First-principles data

## SnGe3Si12 (space group R3m), +0.75% biaxial strain in the (0001) plane
DFT (PBEsol) results
strain-induced change in total energy: 1.311 meV/atom
mean in-plane stress σ<sub>∥</sub> (positive = tensile): 1.336 GPa